{"compound": "TaPd2Cu", "space_group": "I4/mmm", "system": "neutral Cu-on-Pd antisite, 32-atom cell", "method": "r2SCAN", "electronic density of states near the Fermi level (within about 0.4 eV) [states/eV per atom]": 0.563}
{"compound": "IrRh2Ni2Al5", "space_group": "R3m", "system": "Si substitutional on Al (next to 1 Ir, 1 Ni and 6 Rh), 5% Si", "method": "r2SCAN", "electronic density of states near the Fermi level (within about 0.4 eV) [states/eV per atom]": 0.386}